At the DFT-r2SCAN level, La3Ni7Rh2 intermetallic (R-3m) shows a main component V_zz of the EFG tensor at Rh of -4.98 ×10²¹ V/m² and a rhodium electric field gradient (EFG) asymmetry parameter of 0.00. According to DFT-r2SCAN, MgCdS2 (R-3m) has a main component V_zz of the EFG tensor at Mg of 0.116 ×10²¹ V/m², a magnesium electric field gradient (EFG) asymmetry parameter of 0.00, a Mg quadrupolar coupling constant C_Q (absolute value) of 0.556 MHz, a highest zero-field quadrupole resonance frequency of the Mg nuclei of 0.167 MHz, a main component V_zz of the EFG tensor at Cd of -0.81 ×10²¹ V/m² and a cadmium electric field gradient (EFG) asymmetry parameter of 0.00. At the r2SCAN+U level, MgVO3 (Pnma) shows a main component V_zz of the EFG tensor at Mg of -1.63 ×10²¹ V/m², a magnesium electric field gradient (EFG) asymmetry parameter of 0.80, a Mg quadrupolar coupling constant C_Q (absolute value) of 7.85 MHz, a highest zero-field quadrupole resonance frequency of the Mg nuclei of 2.14 MHz, a main component V_zz of the EFG tensor at V of 3.23 ×10²¹ V/m² and a vanadium electric field gradient (EFG) asymmetry parameter of 0.88. According to DFT-r2SCAN, SrSiN2 (Pna21) has a main component V_zz of the EFG tensor at Sr of 5.46 ×10²¹ V/m², a strontium electric field gradient (EFG) asymmetry parameter of 0.54, a Sr quadrupolar coupling constant C_Q (absolute value) of 40.3 MHz, a highest zero-field quadrupole resonance frequency of the Sr nuclei of 6.55 MHz, a main component V_zz of the EFG tensor at Si of 0.66 ×10²¹ V/m² and a silicon electric field gradient (EFG) asymmetry parameter of 0.83. According to DFT-r2SCAN, LaPt2Ga5 (Immm) has a main component V_zz of the EFG tensor at La of 14.0 ×10²¹ V/m², a lanthanum electric field gradient (EFG) asymmetry parameter of 0.07, a La quadrupolar coupling constant C_Q (absolute value) of 69.6 MHz and a highest zero-field quadrupole resonance frequency of the La nuclei of 14.9 MHz. According to DFT-r2SCAN, CNORb (Ima2) has a main component V_zz of the EFG tensor at Rb of 2.58 ×10²¹ V/m², a rubidium electric field gradient (EFG) asymmetry parameter of 0.70, a Rb quadrupolar coupling constant C_Q (absolute value) of 8.34 MHz, a highest zero-field quadrupole resonance frequency of the Rb nuclei of 4.50 MHz, a main component V_zz of the EFG tensor at C of -3.00 ×10²¹ V/m² and a carbon electric field gradient (EFG) asymmetry parameter of 0.03. According to DFT-r2SCAN, strontium silver titanium fluoride (SrAg2TiF8) (P2/m) has a main component V_zz of the EFG tensor at Ti of 4.63 ×10²¹ V/m², a titanium electric field gradient (EFG) asymmetry parameter of 0.50, a Ti quadrupolar coupling constant C_Q (absolute value) of 27.7 MHz and a highest zero-field quadrupole resonance frequency of the Ti nuclei of 5.77 MHz. According to r2SCAN+rVV10, RbLa2Br7 (Cmmm) has a main component V_zz of the EFG tensor at Rb of -1.32 ×10²¹ V/m², a rubidium electric field gradient (EFG) asymmetry parameter of 0.97, a Rb quadrupolar coupling constant C_Q (absolute value) of 4.25 MHz, a highest zero-field quadrupole resonance frequency of the Rb nuclei of 2.44 MHz, a main component V_zz of the EFG tensor at La of 4.21 ×10²¹ V/m² and a lanthanum electric field gradient (EFG) asymmetry parameter of 0.75.